Simulation summary

G-phase Zr6Co7Al16, (111) surface plane, top layer 3 Zr, then 3 Al by r2SCAN -> work function Φ 3.80 eV
CdIn2SiAs4 (No. 121), (110) surface plane, top layer CdSiAs2, then As, from the bulk band edges by HSE06 -> CBM depth below vacuum 4.47 eV
MgPSeS2 (No. 12), hydrogen in an interstitial position (H_i) by r2SCAN+rVV10 with HSE06 band edges -> zero-phonon line (ZPL) for electron capture at q = 0 1.88 eV, lattice reorganization energy λ (e⁻ capture, initial q = 0) 1.56 eV
DyFeC2 (dysprosium iron carbide) (No. 38) by r2SCAN -> volume 12.3 Å³/atom
Sc4Ni3Zn intermetallic (No. 123), (101) surface plane, top layer 2 Sc, then 2 Ni by r2SCAN -> work function Φ 2.73 eV
germanium-I, carbon–indium defect pair (CGe–InGe) by r2SCAN -> pairing energy for (C_Ge-In_Ge) (q = -1) formed from C_Ge (q = 0) + In_Ge (q = -1) (positive if bound) 0.61 eV
2H-silicon carbide, carbon vacancy defect (VC) by HSE06 (remark: further charges may be stable) -> FWHM at 300 K of the luminescence from hole capture by a centre of charge +1 0.45 eV
h-boron nitride (No. 194), boron vacancy defect (VB) by HSE06 (remark: v_B(-3) may not be converged; v_B can rearrange into a lower defect) -> (-2/-3) CTL above the VBM 4.68 eV, (-2/-3) CTL below the CBM 0.87 eV